Computed values

1. RuO2(110)/BaTiO3(001)/RuO2(110) capacitor (P4mm film, O-terminated electrodes) under short-circuit conditions, 11 cation planes thick, ending in BaO, rutile RuO2 strained to fit the film, single domain: spin-polarized r2SCAN+rVV10 on geometries relaxed without spin (remark: the same calculation in r2SCAN+rVV10 missed its lab check; an interface reacted; sensitive to spin; includes any change in the interface's bonding) change in electron barrier height on polarisation reversal (pointing away from the electrode minus towards it) 0.01 eV
2. a shorted capacitor of polar (Pca21) Hf0.5Zr0.5O2 (001) between Ti-ended TiN(111) electrodes, 8 cation planes thick, ordered alloy, rock-salt TiN strained to fit the film, abrupt single-domain model, polarization counted from cubic fluorite, with 1/6 O removed for each outermost cation at its top interface, at the bottom electrode: spin-polarized r2SCAN+rVV10 on geometries relaxed without spin (remark: the same calculation in r2SCAN+rVV10 missed its lab check; a band edge is near the Fermi level in r2SCAN+rVV10, so carriers may spill into the film; includes any change in the interface's bonding) change in electron barrier height on polarisation reversal (pointing away from the electrode minus towards it) 0.28 eV
3. ferroelectric orthorhombic (Pca2_1) Hf0.5Zr0.5O2(111) sandwiched between short-circuited Pt(111) electrodes, 6-cation-layer film, cation-ordered, fcc Pt electrodes strained to the film's lattice, monodomain, sharp interfaces, polarization referenced to the cubic fluorite phase: PBEsol with a finer k-mesh on r2SCAN+rVV10 geometries (remark: the same calculation in r2SCAN+rVV10 missed its lab check; an electrode reconstructed; includes any change in the interface's bonding) change in electron barrier height on polarisation reversal (pointing away from the electrode minus towards it) -0.02 eV
4. Al(001)/P4mm-PbTiO3(001)/Al(001) junction in short circuit, 17 cation planes thick, ending in PbO, fcc Al strained to fit the film, abrupt single-domain model: PBEsol with a finer k-mesh on r2SCAN+rVV10 geometries (remark: the same calculation in r2SCAN+rVV10 missed its lab check; sensitive to the k-mesh; a band edge is near the Fermi level in r2SCAN+rVV10, so carriers may spill into the film; includes any change in the interface's bonding) change in electron barrier height on polarisation reversal (pointing away from the electrode minus towards it) 0.31 eV
5. a shorted capacitor of wurtzite AlN (0001) between NbO2-ended SrNbO3(001) electrodes, 8 cation planes thick, cubic perovskite SrNbO3 strained to fit the film, abrupt single-domain model: PBEsol with a finer k-mesh on r2SCAN+rVV10 geometries (remark: the same calculation in r2SCAN+rVV10 missed its lab check; the electrode is strained by up to 5.7%; an electrode reconstructed; includes any change in the interface's bonding) change in electron barrier height on polarisation reversal (pointing away from the electrode minus towards it) 0.37 eV
6. ferroelectric o-phase (Pca21) Hf0.5Zr0.5O2 (001) layer between two grounded Mo (110) contacts, 8 cation planes thick, ordered alloy, bcc Mo strained to fit the film, abrupt single-domain model, polarization counted from cubic fluorite, with 1/2 O removed for each outermost cation at its top interface, at the bottom electrode: TASK on r2SCAN+rVV10 geometries (remark: the same calculation in r2SCAN+rVV10 missed its lab check; includes any change in the interface's bonding) change in electron barrier height on polarisation reversal (pointing away from the electrode minus towards it) 0.13 eV
7. short-circuited SrRuO3/PbZr0.5Ti0.5O3/SrRuO3 (001) capacitor with a tetragonal P4mm film and SrO-terminated electrodes, 17 cation planes thick, ending in (Zr,Ti)O2, ordered alloy, cubic perovskite SrRuO3 strained to fit the film, abrupt single-domain model: PBEsol on r2SCAN+rVV10 geometries (remark: the same calculation in r2SCAN+rVV10 missed its lab check; sensitive to spin; a band edge is near the Fermi level in r2SCAN+rVV10, so carriers may spill into the film; includes any change in the interface's bonding) change in electron barrier height on polarisation reversal (pointing away from the electrode minus towards it) 1.82 eV
8. hexagonal wurtzite AlN(0001) slab between the Ti-terminated (111) surfaces of two TiN electrodes shorted together, t_FE = 10 cation layers, TiN (rock salt) strained to the FE, abrupt interfaces, single domain: r2SCAN+rVV10 (remark: this method missed its lab check; sensitive to spin; includes any change in the interface's bonding) change in electron barrier height on polarisation reversal (pointing away from the electrode minus towards it) -0.41 eV, thick-film-scaled ΔΦ_B for electrons (P away from electrode − P toward electrode) -0.41 eV, effective screening length of the electrodes -0.013 Å
9. a shorted capacitor of wurtzite Al0.67Sc0.33N (0001) on Pt(111) and under Ti-ended TiN(111), 8 cation planes thick, ordered alloy with zigzag chains of the rarer cation, fcc Pt and rock-salt TiN strained to fit the film, abrupt single-domain model, at the bottom electrode: spin-polarized r2SCAN+rVV10 on geometries relaxed without spin (remark: the same calculation in r2SCAN+rVV10 missed its lab check; the top electrode is strained by up to 5.6%; includes any change in the interface's bonding) change in electron barrier height on polarisation reversal (pointing away from the electrode minus towards it) -0.37 eV
10. ferroelectric orthorhombic (Pca2_1) Hf0.5Zr0.5O2(111) sandwiched between short-circuited Au(111) electrodes, 6-cation-layer film, cation-ordered, fcc Au electrodes strained to the film's lattice, monodomain, sharp interfaces, polarization referenced to the cubic fluorite phase: RPBE on r2SCAN+rVV10 geometries (remark: the same calculation in r2SCAN+rVV10 missed its lab check; the electrode is strained by up to 7.2%; an electrode reconstructed; includes any change in the interface's bonding) change in electron barrier height on polarisation reversal (pointing away from the electrode minus towards it) 0.34 eV
11. ferroelectric o-phase (Pca21) Hf0.5Zr0.5O2 (111) layer between two grounded Ru (0001) contacts, 6 cation planes thick, ordered alloy, hcp Ru strained to fit the film, abrupt single-domain model, polarization counted from cubic fluorite, with 1/2 N added for each outermost cation at its top interface, at the bottom electrode: r2SCAN+rVV10 (remark: this method missed its lab check; includes any change in the interface's bonding) change in electron barrier height on polarisation reversal (pointing away from the electrode minus towards it) -0.16 eV, thick-film-scaled ΔΦ_B for electrons (P away from electrode − P toward electrode) -0.15 eV, effective screening length of the electrodes -0.021 Å
12. hexagonal wurtzite Al0.67Sc0.33N(0001) slab between the Ti-terminated (111) surfaces of two TiN electrodes shorted together, 8 cation planes thick, ordered alloy with zigzag chains of the rarer cation, rock-salt TiN strained to fit the film, single domain, with 1/3 N added for each outermost cation at its top interface, at the top electrode: RPBE on r2SCAN+rVV10 geometries (remark: the same calculation in r2SCAN+rVV10 missed its lab check; the electrode is strained by up to 5.6%; an interface reacted; carriers spilled into the film in r2SCAN+rVV10, so barriers and fields reflect a pinned band edge, not the interface; includes any change in the interface's bonding) change in electron barrier height on polarisation reversal (pointing away from the electrode minus towards it) -1.84 eV
13. a shorted capacitor of tetragonal (P4mm) PbTiO3 (001) between Pt(001) electrodes, 17 cation planes thick, ending in TiO2, fcc Pt strained to fit the film, abrupt single-domain model, with Zr in place of all the outermost cations at its top interface, at the bottom electrode: PBEsol on r2SCAN+rVV10 geometries (remark: the same calculation in r2SCAN+rVV10 missed its lab check; a band edge is near the Fermi level in r2SCAN+rVV10, so carriers may spill into the film; includes any change in the interface's bonding) change in electron barrier height on polarisation reversal (pointing away from the electrode minus towards it) 0.50 eV
14. a shorted capacitor of tetragonal (P4mm) BaTiO3 (001) between Pt(001) electrodes, 21 cation planes thick, ending in TiO2, fcc Pt strained to fit the film, abrupt single-domain model: LDA on r2SCAN+rVV10 geometries (remark: the same calculation in r2SCAN+rVV10 missed its lab check; carriers spilled into the film in r2SCAN+rVV10, so barriers and fields reflect a pinned band edge, not the interface; includes any change in the interface's bonding) change in electron barrier height on polarisation reversal (pointing away from the electrode minus towards it) 0.50 eV
15. ferroelectric o-phase (Pca21) Hf0.5Zr0.5O2 (001) layer between two grounded W (110) contacts, 8 cation planes thick, ordered alloy, bcc W strained to fit the film, abrupt single-domain model, polarization counted from cubic fluorite, with La in place of all the outermost cations and 1/2 O removed for each outermost cation at its top interface, at the bottom electrode: r2SCAN+rVV10 (remark: this method missed its lab check; includes any change in the interface's bonding) change in electron barrier height on polarisation reversal (pointing away from the electrode minus towards it) -0.44 eV, thick-film-scaled ΔΦ_B for electrons (P away from electrode − P toward electrode) -0.46 eV, effective screening length of the electrodes -0.037 Å
16. short-circuited Mo(111)/wurtzite AlN(0001)/Mo(111) capacitor, 8 cation layers thick, bcc Mo strained to match the film, abrupt interfaces, single domain: LDA on r2SCAN+rVV10 geometries (remark: the same calculation in r2SCAN+rVV10 missed its lab check; an electrode reconstructed; includes any change in the interface's bonding) change in electron barrier height on polarisation reversal (pointing away from the electrode minus towards it) 0.03 eV
17. short-circuited Al(111)/wurtzite Al0.67Sc0.33N(0001)/Al(111) capacitor, 8 cation monolayers, chemically ordered with zigzag rows of the minor cation, single-domain state, abrupt contacts to fcc Al strained onto the film: RPBE on r2SCAN+rVV10 geometries (remark: the same calculation in r2SCAN+rVV10 missed its lab check; an electrode reconstructed; includes any change in the interface's bonding) change in electron barrier height on polarisation reversal (pointing away from the electrode minus towards it) -0.14 eV
18. short-circuited capacitor of tetragonal P4mm BaTiO3(001) with Ni-terminated NiAl(001) electrodes, TiO2-terminated film of 17 cation planes, NiAl electrodes (CsCl structure) coherently strained to the film, sharp interfaces, monodomain: PBEsol with a finer k-mesh on r2SCAN+rVV10 geometries (remark: the same calculation in r2SCAN+rVV10 missed its lab check; carriers spilled into the film in r2SCAN+rVV10, so barriers and fields reflect a pinned band edge, not the interface; includes any change in the interface's bonding) change in electron barrier height on polarisation reversal (pointing away from the electrode minus towards it) 0.33 eV
19. short-circuited Au(111)/wurtzite Al0.67Sc0.33N(0001)/Au(111) capacitor, 8 cation monolayers, chemically ordered with zigzag rows of the minor cation, single-domain state, abrupt contacts to fcc Au strained onto the film: RPBE on r2SCAN+rVV10 geometries (remark: the same calculation in r2SCAN+rVV10 missed its lab check; an electrode reconstructed; includes any change in the interface's bonding) change in electron barrier height on polarisation reversal (pointing away from the electrode minus towards it) 0.66 eV
20. a shorted capacitor of wurtzite GaN (0001) between Hf-ended HfN(111) electrodes, 8 cation planes thick, rock-salt HfN strained to fit the film, single domain: LDA on r2SCAN+rVV10 geometries (remark: the same calculation in r2SCAN+rVV10 missed its lab check; an interface reacted; a band edge is near the Fermi level in r2SCAN+rVV10, so carriers may spill into the film; includes any change in the interface's bonding) change in electron barrier height on polarisation reversal (pointing away from the electrode minus towards it) 1.13 eV
21. Pt(001)/P4mm-KNbO3(001)/Pt(001) junction in short circuit, 17 cation planes thick, ending in KO, fcc Pt strained to fit the film, abrupt single-domain model: RPBE on r2SCAN+rVV10 geometries (remark: the same calculation in r2SCAN+rVV10 missed its lab check; a band edge may be pinned at the Fermi level; includes any change in the interface's bonding) change in electron barrier height on polarisation reversal (pointing away from the electrode minus towards it) 0.78 eV
22. hexagonal wurtzite Al0.67Sc0.33N(0001) slab between the V-terminated (111) surfaces of two VN electrodes shorted together, film thickness 8 cation planes, less abundant cation ordered in zigzag chains, rock-salt-structured VN strained in-plane to match the film, atomically sharp interfaces, single-domain state: PBEsol with a finer k-mesh on r2SCAN+rVV10 geometries (remark: the same calculation in r2SCAN+rVV10 missed its lab check; an electrode reconstructed; includes any change in the interface's bonding) change in electron barrier height on polarisation reversal (pointing away from the electrode minus towards it) -0.70 eV
23. shorted MFM stack of IrAl(110)/o-Hf0.5Zr0.5O2(001) (Pca21)/IrAl(110), 8-cation-layer film, cation-ordered, IrAl electrodes (CsCl structure) strained to the film's lattice, monodomain, sharp interfaces, polarization referenced to the cubic fluorite phase: TASK on r2SCAN+rVV10 geometries (remark: the same calculation in r2SCAN+rVV10 missed its lab check; includes any change in the interface's bonding) change in electron barrier height on polarisation reversal (pointing away from the electrode minus towards it) 0.00 eV
24. ferroelectric orthorhombic (Pca2_1) ZrO2(111) sandwiched between short-circuited Cu(111) electrodes, 6 cation layers thick, fcc Cu strained to match the film, abrupt interfaces, single domain, polarization referenced to cubic fluorite: PBEsol on r2SCAN+rVV10 geometries (remark: the same calculation in r2SCAN+rVV10 missed its lab check; the electrode is strained by up to 5.3%; includes any change in the interface's bonding) change in electron barrier height on polarisation reversal (pointing away from the electrode minus towards it) 0.14 eV